Calculated properties

1. diamond cubic Si (space group Fd-3m, #227), Tc interstitial (Tc_{i}), charge -1, spin 1, about Td symmetry, nucleus: Si with 4 Si at 2.31 to 2.36 Å, 4.77 Å from the atom with the most spin, mean of 4 alike: r²SCAN on HSE06 geometries (remark: sensitive to the k-mesh) net spin on the atom (in its Voronoi cell) 0.008 electrons
2. 4H-SiC, B interstitial (B_{i}), 4H polytype, charge 0, spin 1/2, about Cs symmetry, nucleus: Si with 4 C at 1.86 to 1.90 Å, 4.38 Å from the atom with the most spin, mean of 2 alike: HSE06 hybrid DFT (remark: this charge is never the stable one) net spin on the atom (in its Voronoi cell) 0.008 electrons, net s spin on the atom (in its PAW sphere) 0.002 electrons, net p spin on the atom (in its PAW sphere) 0.003 electrons